Q: What does DFT (PBEsol) give for a random distribution of Ar on the Cu sublattice of Cu (space group Fm-3m) (2.9 per 100 lattice sites) (remark: the lattice partly rebuilt itself on relaxing; a cell changed shape, which a film might not allow)?
A: The typical dNN(Ar–Ar) is 2.91 Å, the typical separation of Ar from its nearest Cu neighbour is 2.52 Å and the typical dNN(Cu–Cu) is 2.47 Å.

Q: What does LAK on r²SCAN geometries give for an In atom (bonded to 6 O; 3.84 Å from the defect) at an O vacancy holding two H (charge 0; as two H on metals; the missing O was bonded to 1 In, 1 Ga and 1 Zn; nearest metals Ga at 1.8 Å, Zn at 1.9 Å, In at 2.2 Å, Ga at 3.2 Å and Ga at 3.5 Å) in amorphous In-Ga-Zn oxide (In:Ga:Zn = 3:2:1) (remark: such values missed their lab check, which had only other elements; a learned potential made the glass)?
A: The ¹¹⁵In C_Q is -196 MHz.

Task: estimate the G0W0@ωB97X-D3(BJ)//ωB97X-D3(BJ) result for gaseous Cu(OiPr) (name: isopropoxocopper) (remark: not checked against measurements).
Answer: IE of occupied level 7, numbered from the top with degenerate levels merged 12.3 eV, IE of occupied level 8, numbered from the top with degenerate levels merged 12.3 eV, IE of occupied level 9, numbered from the top with degenerate levels merged 13.0 eV, IE of occupied level 10, numbered from the top with degenerate levels merged 13.5 eV, IE of occupied level 11, numbered from the top with degenerate levels merged 14.3 eV and IE of occupied level 12, numbered from the top with degenerate levels merged 14.8 eV

Q: What does PBEsol (partly with r²SCAN force constants) + T-matrix and Boltzmann transport give for a substitutional Mo dopant in cubic diamond (C) (charge +2, Mo relaxed off the site, no free-carrier scattering) (remark: the same calculation in r2SCAN missed its lab check on dopants that give free carriers; rough, as it's largely extrapolated to long waves; from a small supercell, whose images affect the defect strongly)?
A: The 300 K lattice thermal conductivity at a defect density of 1E21 cm-3 is 115 W m⁻¹ K⁻¹.

Task: estimate the DFT (r2SCAN) result for an N atom (bonded to 4 Ti at 1.85 to 2.42 Å; 2.2 Å from the defect's centre; 0.4 Å into the electrode from the electrode's outer plane that the polarization points towards) at interstitial O (2.6 Å into the electrode from the electrode's outer plane that the polarization points towards) in a stack of orthorhombic Hf0.5Zr0.5O2 thin film between (111)-oriented TiN electrodes (remark: one small model of the interface; a lower structure may be missing; the stack's own moments are left out).
Answer: net atomic charge of N from Bader analysis of the ground state -1.55 e

Task: estimate the hybrid DFT (HSE06) result for Nb on Zr's site next to a vacancy of O in monoclinic ZrO2 (space group P21/c) (charge -2, spin 1/2, on the O site with 4 Zr at a mean 2.21 Å, about C1 symmetry, nucleus: Zr with 6 O at 2.08 to 2.26 Å, 3.2 Å from the atom with the most spin) (remark: not checked against measurements).
Answer: e²qQ/h (⁹¹Zr) -27.8 MHz and EFG asymmetry (Vxx − Vyy)/Vzz 0.55

Task: estimate the LAK on r²SCAN geometries result for a Zn atom (bonded to 4 O; 2.50 Å from the defect) at interstitial H (charge +1; as a hydroxyl; nearest metals Zn at 2.2 Å, In at 2.5 Å, Zn at 2.5 Å, In at 2.5 Å and In at 2.6 Å) in amorphous 5:1:6 indium-gallium-zinc oxide (remark: such values missed their lab check; a learned potential made the glass).
Answer: ⁶⁷Zn NQCC (C_Q) 18.4 MHz

Task: estimate the DD-PBE0 on HSE06 geometries result for a Ca–Mg defect pair (Ca_Al–Mg_Al) in AlN (charge +1, spin 3/2, about Cs symmetry, nucleus: Ca with 5 N at 2.20 to 2.75 Å, part of the defect, 2.2 Å from the atom with the most spin) (remark: a state with opposed spins is lower; the ground state is unsure).
Answer: CQ(⁴³Ca) 3.94 MHz and local spin population from Voronoi analysis 0.141 electrons

Q: What does PBEsol on HSE06 geometries give for B on C's site next to P on C's site in 4H-SiC (space group P63mc) (4H polytype, charge +1, spin 1/2, on the quasi-cubic site of C and the quasi-cubic site of C, about C1 symmetry, nucleus: P with 4 Si at 2.15 to 2.17 Å, part of the defect, 3.02 Å from the atom with the most spin)?
A: The local spin population from Voronoi analysis is 0.077 electrons.

Q: What does r²SCAN+rVV10 on rev-vdW-DF2 geometries give for an ordered monolayer of the phosphonic acid C12H24F3O3P (R-PO(OH)2 → RPO3H* + H*, R = 12,12,12-trifluorododecyl, H* on a surface anion) on bare rutile SnO2(110) (3.11 molecules per nm², 2 per cell) (remark: not checked against measurements; sensitive to the slab's thickness; a proton has passed between the heads, so the equation gives their average form)?
A: The monolayer formation energy per molecule from the uncoated substrate and the vapor (negative values favorable) is -4.68 eV.

Q: What does rev-vdW-DF2//r²SCAN+rVV10 give for the reaction Pb* + F* + SiH4(g) → PbH* + SiH3F(g) at a top Pb atom (originally bonded to 7 F) on β-PbF2 (111) surface (1.35 nm² cell) (remark: not checked against measurements; may include a rearrangement of the surface)?
A: The ΔE_rxn for the ligand-uptake step is 1.13 eV.

Q: What does r²SCAN ΔSCF give for a Ga atom (neighbours O at 1.83, 1.85, 1.86 and 1.87 Å; nearest metal Ga at 2.81 Å; 2.18 Å from the defect) at an O vacancy (charge +2; the missing O was bonded to 2 Ga and 1 Zn; nearest metals Ga at 2.0 Å, Zn at 2.2 Å, Ga at 2.2 Å, Ga at 2.9 Å and Ga at 2.9 Å) in amorphous In-Ga-Zn oxide (In:Ga:Zn = 1:3:2) (remark: not checked against measurements; a learned potential made the glass; without the cell's charged background, about 0.2 eV higher per unit of positive charge)?
A: The gallium 2p core-level binding energy minus its mean value in the film without defects is 0.38 eV.